r²SCAN+rVV10 run on orthorhombic AlGaN₂(010) [wurtzite (10-10)]/zircon-type YVO₄(110) interface finished: work of separation = 1.31 J/m², shortest distance across = 1.90 Å, interface dipole = 0.339 eV
r²SCAN+rVV10 run on Os(0001)–Mo₂N(101) (anti-anatase structure) interface finished: work of separation = 4.32 J/m², work of adhesion (at most twice the metal's surface energy) = 4.32 J/m², contact angle = 79.4 degrees, spacing = 1.92 Å
r²SCAN+rVV10 run on Cu(111) on TaN-ended Ta2N(−12−11) (ε-Fe2N structure) finished: work of separation = 3.39 J/m², work of adhesion (at most twice the metal's surface energy) = 3.39 J/m², contact angle = 33.9 degrees, spacing = 2.12 Å
r²SCAN+rVV10 run on monoclinic ScAl₃N₄(010) [wurtzite (11-20)]/hexagonal AlN(112̄0) interface finished: work of separation = 4.95 J/m², shortest distance across = 1.84 Å, interface dipole = -0.846 eV
r²SCAN+rVV10 run on cubic LiI(110)/tetragonal Cu₂HgSiTe₄(110) interface, fit 3 finished: work of separation = 0.424 J/m², shortest distance across = 2.53 Å, interface dipole = -0.173 eV
r²SCAN+rVV10 run on cubic Rb₂O(111)/rhombohedral RbHoO₂(101̄1) interface, fit 2 finished: work of separation = 0.447 J/m², shortest distance across = 2.58 Å, interface dipole = 0.780 eV
r²SCAN+rVV10 run on B1 NaI(100)/rhombohedral NaInSe₂(101̄4) interface finished: work of separation = 0.222 J/m², shortest distance across = 3.10 Å, interface dipole = 0.0111 eV
r²SCAN+rVV10 run on P6/mmm LaZn5(10-10) on P-4m2 InGaP2(112) [zincblende (110)] (remark: this method failed a lab check: work of separation) finished: work of separation = 1.96 J/m²
r²SCAN+rVV10 run on rock-salt MgO(100)/orthorhombic Ba₂ZnAs₂(010) interface finished: work of separation = 0.498 J/m², shortest distance across = 2.98 Å, interface dipole = 0.0883 eV
r²SCAN+rVV10 run on cubic Laves phase YNi₂(100)/cubic LiCl(100) interface (remark: this method failed a lab check: work of separation) finished: work of separation = 0.654 J/m²
r²SCAN+rVV10 run on monoclinic Sc₂Si₂O₇(010)/thortveitite-type In₂Si₂O₇(010) interface, fit 2 finished: work of separation = 3.24 J/m², shortest distance across = 2.08 Å, interface dipole = -0.564 eV
r²SCAN+rVV10 run on cubic Ar(100)/α-B₆O(101̄1) interface, fit 3 finished: work of separation = 0.150 J/m², shortest distance across = 3.12 Å, interface dipole = -0.336 eV
r²SCAN+rVV10 run on cubic BaZrO₃(110)/rhombohedral Ba₂BiSbO₆(112̄0) interface finished: work of separation = 2.40 J/m², shortest distance across = 2.04 Å, interface dipole = -0.200 eV
r²SCAN+rVV10 run on cubic Laves phase NdPt₂(100)/monoclinic CuAl(001) interface finished: work of separation = 3.36 J/m², shortest distance across = 2.42 Å, contact potential = 0.268 eV
r²SCAN+rVV10 run on Fm-3m SrO(100) on R-3m CdCN2(01-12) finished: work of separation = 0.582 J/m², shortest distance across = 2.29 Å, interface dipole = -0.959 eV
r²SCAN+rVV10 run on NaCl-type LaBi(100)/hexagonal CdS(101̄0) interface (remark: this method failed a lab check: work of separation) finished: work of separation = 0.786 J/m²
r²SCAN+rVV10 run on rhombohedral NiS(022̄1)/cubic ScF₃(110) interface (remark: this method failed a lab check: work of separation) finished: work of separation = 0.499 J/m²
r²SCAN+rVV10 run on cubic CdSe(100)/tetragonal HgI₂(001) interface finished: work of separation = 0.328 J/m², shortest distance across = 3.31 Å, interface dipole = 0.632 eV
r²SCAN+rVV10 run on cubic ZnS(110)/tetragonal BaWO₄(001) interface finished: work of separation = 0.425 J/m², shortest distance across = 2.00 Å, interface dipole = 1.25 eV
r²SCAN+rVV10 run on orthorhombic CaTiO₃(010)/orthorhombic Y₃TaO₇(010) interface finished: work of separation = 1.57 J/m², shortest distance across = 1.80 Å, interface dipole = 0.135 eV
r²SCAN+rVV10 run on cubic CdSe(110)/cubic GaSb(110) interface finished: work of separation = 1.11 J/m², shortest distance across = 2.49 Å, interface dipole = 0.188 eV
r²SCAN+rVV10 run on hexagonal BeO(101̄0)/orthorhombic YAlO₃(110) interface, fit 2 finished: work of separation = 1.78 J/m², shortest distance across = 1.60 Å, interface dipole = 1.60 eV
r²SCAN+rVV10 run on Pt(001) on Ca-ended CaSnO3(010) (orthorhombic perovskite structure) (remark: this method failed a lab check: a work of adhesion's change between two substrates) finished: work of separation = 1.44 J/m², work of adhesion (at most twice the metal's surface energy) = 1.44 J/m², contact angle = 115 degrees
r²SCAN+rVV10 run on Fm-3m LiF(100) on C2/c Bi2Ti4O11(201) finished: work of separation = 0.770 J/m², shortest distance across = 1.91 Å, interface dipole = -1.07 eV
r²SCAN+rVV10 run on cubic PbTe(100)/B1 NaI(100) interface finished: work of separation = 0.456 J/m², shortest distance across = 3.23 Å, interface dipole = 0.411 eV
r²SCAN+rVV10 run on Fm-3m Na2O(110) on Immm Na2PtO2(001) finished: work of separation = 0.685 J/m², shortest distance across = 2.21 Å, interface dipole = -0.122 eV
r²SCAN+rVV10 run on cubic BaO(100)/tetragonal BaTiO₃(100) interface, fit 3 finished: work of separation = 2.37 J/m², shortest distance across = 1.89 Å, interface dipole = -3.21 eV
r²SCAN+rVV10 run on tetragonal ZrO₂(100)/sillenite Bi₁₂GeO₂₀(110) interface finished: work of separation = 1.39 J/m², shortest distance across = 2.11 Å, interface dipole = 0.191 eV
r²SCAN+rVV10 run on Pm-3m FeRh(100) on P63mc AlN(10-10) (remark: this method failed a lab check: work of separation) finished: work of separation = 2.66 J/m²
r²SCAN+rVV10 run on monoclinic ZrTe₃(001)/monoclinic HfO₂(111) interface (remark: this method failed a lab check: work of separation) finished: work of separation = 0.436 J/m²
r²SCAN+rVV10 run on orthorhombic MgGeN₂(100)/orthorhombic AlInN₂(010) [wurtzite (10-10)] interface finished: work of separation = 3.65 J/m², shortest distance across = 1.92 Å, interface dipole = -0.0384 eV
r²SCAN+rVV10 run on hexagonal AlN(112̄0)/foordite SnNb₂O₆(100) interface finished: work of separation = 1.02 J/m², shortest distance across = 1.97 Å, interface dipole = 1.25 eV